DFT results

r²SCAN on HSE06 geometries gives the Mn_Ga–Va_N pair in wurtzite GaN [#186] (charge 0, spin 5/2, about Cs symmetry, nucleus: Ga with 4 N at 1.92 to 1.96 Å, 3.18 Å from the atom with the most spin, mean of 2 alike) a CQ(⁶⁹Ga) of -6.31 MHz and an integrated spin magnetization in the atom's Voronoi volume of 0.007 electrons.